Crystal, Symmetry, System, Theory, V/N [Å3/atom]
LaRu2Si, Cmcm, at 4 GPa, r2SCAN, 19